Computed values

| compound | symmetry | theory | formation energy per atom [eV atom⁻¹] |
|---|---|---|---|
| Re-Pd compound RePd2 | P-3m1, trigonal | r²SCAN+rVV10 | 0.1 |